Calculated properties

We ran r2SCAN+rVV10 on Hf0.5Zr0.5O2 in the antipolar Pbca structure, dual-substituted on the cation sublattice with 3.12% Sr and 6.25% Ta (fully relaxed Zr15Hf14Ta2SrO64 supercell, one special quasi-random structure) and found that its effective coordination number of Ta is 6.7, its mean bond distance of Ta to its bonded neighbours is 2.049 Å, its effective coordination number of Hf is 6.8, its mean bond distance of Hf to its bonded neighbours is 2.135 Å, its effective coordination number of Zr is 6.8 and its mean bond distance of Zr to its bonded neighbours is 2.147 Å.
When monoclinic (P21/c) Hf0.5Zr0.5O2 with Ca on 6.25% of the cation sites and Ta on 12.5% of the cation sites (stress-free, one quasi-random Hf13Zr13Ta4Ca2O64 cell) is calculated with r2SCAN+rVV10, the effective coordination number of Ta is 6.3, the mean bond distance of Ta to its bonded neighbours is 2.033 Å, the effective coordination number of Hf is 6.7, the mean bond distance of Hf to its bonded neighbours is 2.126 Å, the effective coordination number of Zr is 6.7 and the mean bond distance of Zr to its bonded neighbours is 2.138 Å.